Calculated properties

SmLi3Sb2 (P-3m1)
functional: r²SCAN
bulk/shear modulus ratio: 1.28
longitudinal sound velocity: 4.23 km/s
shear wave velocity: 2.62 km/s
Debye sound velocity v_D: 2.89 km/s
θ_Debye: 307 K
minimum phonon thermal conductivity: 0.67 W m⁻¹ K⁻¹

Y3Mg3Ir2Au (P-62m)
functional: r²SCAN
remark: metallic, and in good metals electrons carry most of the heat
bulk/shear modulus ratio: 2.76
longitudinal sound velocity: 4.11 km/s
shear wave velocity: 2.03 km/s
Debye sound velocity v_D: 2.28 km/s
θ_Debye: 246 K
minimum phonon thermal conductivity: 0.60 W m⁻¹ K⁻¹

RhCrV2 (P4/mmm)
functional: r²SCAN
remark: metallic, and in good metals electrons carry most of the heat
bulk/shear modulus ratio: 1.76
longitudinal sound velocity: 5.84 km/s
shear wave velocity: 3.32 km/s
Debye sound velocity v_D: 3.69 km/s
θ_Debye: 466 K
minimum phonon thermal conductivity: 1.2 W m⁻¹ K⁻¹

Cd2CaP2 (P-3m1)
functional: r²SCAN
bulk/shear modulus ratio: 1.64
longitudinal sound velocity: 4.83 km/s
shear wave velocity: 2.80 km/s
Debye sound velocity v_D: 3.11 km/s
θ_Debye: 328 K
minimum phonon thermal conductivity: 0.73 W m⁻¹ K⁻¹

KCeGeSe4 (P21)
functional: r2SCAN+rVV10
bulk/shear modulus ratio: 1.71
longitudinal sound velocity: 3.03 km/s
shear wave velocity: 1.74 km/s
Debye sound velocity v_D: 1.93 km/s
θ_Debye: 187 K
minimum phonon thermal conductivity: 0.38 W m⁻¹ K⁻¹

LiMoS2 (P-1)
functional: r²SCAN
bulk/shear modulus ratio: 1.53
longitudinal sound velocity: 6.00 km/s
shear wave velocity: 3.55 km/s
Debye sound velocity v_D: 3.93 km/s
θ_Debye: 470 K
minimum phonon thermal conductivity: 1.2 W m⁻¹ K⁻¹

Sn2TlBr5 (I4/mcm)
functional: r2SCAN+rVV10
bulk/shear modulus ratio: 1.70
longitudinal sound velocity: 2.43 km/s
shear wave velocity: 1.40 km/s
Debye sound velocity v_D: 1.55 km/s
θ_Debye: 148 K
minimum phonon thermal conductivity: 0.30 W m⁻¹ K⁻¹

FeSeBr7 (Pc)
functional: r2SCAN+U+rVV10
bulk/shear modulus ratio: 2.62
longitudinal sound velocity: 2.10 km/s
shear wave velocity: 1.06 km/s
Debye sound velocity v_D: 1.19 km/s
θ_Debye: 110 K
minimum phonon thermal conductivity: 0.23 W m⁻¹ K⁻¹